Calculated properties

## Fe4AlGaO8 [F-43m]
rSCAN results
remark: doubtful: it includes the strain energy of another functional's geometry
energy of mixing from Fe2AlO4 and Fe2GaO4 in the Fd-3m structure: 0.266 meV/atom